CoAuCu (P3m1), +1% biaxial strain in the (11-20) plane by r²SCAN+rVV10 => net moment 0.64 μB/atom
CaMg₃Sb₂N₆ (P1, #1) by DFT-r2SCAN => static permittivity 9.5
LiThNS (R3̄m, #166) by DFT-r2SCAN => mean electron mass 0.72 m_e
Mg₂SnSiAs₄ (I4̄, #82) by DFT-HSE06 => calculated band gap 1.87 eV